DFT results

When an ordered monolayer of the thiol C10H5F17S (R-SH → RS* + ½ H2, R = 1H,1H,2H,2H-perfluorodecyl) on bare Nb(110) surface is calculated with optB88-vdW on rev-vdW-DF2 geometries (remark: not checked against measurements; a small difference, which magnifies errors), the reaction energy per added molecule (on going from 2.61 to 3.26 per nm², negative if favourable) is -3.9 eV and the reaction energy per added molecule (on going from 3.26 to 3.72 per nm², negative if favourable) is -3.7 eV.

We ran PBEsol on rescaled r²SCAN geometries on a free-standing 1.3 nm thick (110) film of Al3Sc (space group Pm-3m) (9 atomic layers, both faces Al-terminated, with 4.2 O atoms/nm² adsorbed in an ordered layer on the top face) (remark: this method missed its lab check on elements' work functions) and found that its work function (mean of the top and bottom faces) is 4.05 eV.